First-principles data

Task: estimate the r2SCAN+rVV10//rev-vdW-DF2 result for O loss from WOF* to give WF* and O* on the Si-terminated (112) facet of tetragonal-phase WSi2 already carrying 9.6 F adatoms per nm² (1.24 nm² cell) (remark: the same calculation in rev-vdW-DF2 missed its lab check on clean surfaces' barriers; the barrier may be too high, as the path starts above the reactants' lowest state; the surface itself rearranges; may include a further rebuilding of the surface).
Answer: ETS(covered) − ETS(clean), both relative to the gas phase 0.90 eV

Q: What does r2SCAN+rVV10//rev-vdW-DF2 give for the surface reaction NiCl(a) → Ni(a) + Cl(a) over Si-terminated NiSi2(111) precovered by Ni at 15.6 per nm² (1.15 nm² cell) (remark: the same calculation in rev-vdW-DF2 missed its lab check on clean surfaces' barriers; the saddle has no imaginary mode on a rigid slab; the clean surface was searched harder than the layer)?
A: The ETS(covered) − ETS(clean), both relative to the gas phase is 0.04 eV.